First-principles data

| Crystal | Symmetry | Functional | Density ρ [g/cc] | Energy relative to the most stable decomposition products [meV atom⁻¹] | Cohesive energy of the solid [eV atom⁻¹] |
|---|---|---|---|---|---|
| CsLaS2 | R-3m | r2SCAN+rVV10 | 4.31 | -128 | 4.97 |